Simulation summary

[optB88-vdW//rev-vdW-DF2] reaction SiH3N(CH3)2* → SiH2N(CH3)2* + H* on Si-terminated IrSi(011) (axes b < a < c) precovered with 2.5 CH2CHCH2 per nm², simulation cell of 1.57 nm² in the surface plane (remark: the same calculation in rev-vdW-DF2 missed its lab check on clean surfaces' barriers; the layer rearranges into a higher form than its reference, and a lower one may exist; the clean surface's value is doubtful): ETS(covered) − ETS(clean), both relative to the gas phase = 1.06 eV
[rev-vdW-DF2] the reaction SiH2I2* → SiHI2* + H* on Co/Si-terminated CoSi(100) precovered with 0.6 iPr-dad per nm², 1.56 nm² cell, iPr-dad: 1,4-diisopropyl-1,4-diazabutadiene (remark: this method missed its lab check on clean surfaces' barriers; the clean surface's value is doubtful; the clean surface's cell may differ in width): ETS(covered) − ETS(clean), both relative to the gas phase = -0.47 eV
[optB88-vdW//rev-vdW-DF2] the reaction Si2Cl6* → SiCl2SiCl3* + Cl* on Ni/Si-terminated NiSi(111) precovered with 1.9 dmap per nm², 1.54 nm² cell, dmap: 1-dimethylamino-2-propoxide (remark: the same calculation in rev-vdW-DF2 missed its lab check on clean surfaces' barriers; the layer has a lower arrangement that the search missed; the saddle is mainly another motion than the bond's breaking; the clean surface's cell may differ in width): ETS(covered) − ETS(clean), both relative to the gas phase = -0.19 eV
[rev-vdW-DF2] BH3(ads) → BH2(ads) + H(ads) on Rh(111) with 1.3 nm⁻² of preadsorbed hexafluoroacetylacetonate, 1.57 nm² cell, hfac: hexafluoroacetylacetonate (remark: this method missed its lab check on clean surfaces' barriers; the clean surface's cell may differ in width): ETS(covered) − ETS(clean), both relative to the gas phase = 0.00 eV